Calculated properties

Ta5Mo3 (C2/m, monoclinic), (010) slab, 8.0 Å thin film; r2SCAN; D(E) averaged from about 0.2 eV below to about 0.2 eV above EF: 0.918 states/eV per atom
LaO2 (P-1, triclinic); r2SCAN; D(E) averaged from about 0.2 eV below to about 0.2 eV above EF: 0.774 states/eV per atom
Y3ScO6 (R-3), In substituting for Y, 1 in 12; HSE06; energy of substitution: 5.6 eV
TiTa2Ge2 (P4/mbm, tetragonal), (100) slab, 10.1 Å thin film; r2SCAN+SOC; D(E) averaged from about 0.2 eV below to about 0.2 eV above EF: 0.708 states/eV per atom
Mg6PtAg2 (P-3m1, trigonal), (10-11) slab, 3.7 Å thin film; mBEEF (remark: doubtful: it includes the strain energy of another functional's geometry); surface energy σ: 0.9 J m-2
Cd5HgSe6 (P31m, trigonal); r2SCAN; V/N: 29 Å^3/atom
In2GaAs2Sb (I-4m2, tetragonal), (100) slab, 8.6 Å thin film; vdW-DF2 (remark: doubtful: it includes the strain energy of another functional's geometry); surface energy σ: 0.4 J m-2
Ta4AlS8 (I-4m2); r2SCAN; unit cell dimension a: 7.054 angstrom; length of lattice vector c: 9.976 angstrom
stannite-type Cu2CdSnS4, Cu-site Au, substitution level 1/8; r2SCAN; unit cell dimension a: 5.606 angstrom; length of lattice vector c: 10.97 angstrom; average distance from the impurity site to the 4 nearest atoms: 2.632 angstrom; relative variation of the volume per atom: 1.710 %
Ge2PtSe2Te2 (C2/m, monoclinic); LDA (remark: doubtful: it relaxed to a cell whose proportions differ from the given one's by over 8%); V/N: 24 Å^3/atom
In2GaSb3 (P21, monoclinic), neutral vacant In site (site 2 of 2), supercell size: 24 atoms, reference: pure elements; HSE06 (remark: doubtful: it includes the strain energy of another functional's geometry); E_form: 3.1 eV
Ti2Ag (I4/mmm, tetragonal), Ag-site Ru, substitution level 1/9; HSE06; energy of substitution: -0.8 eV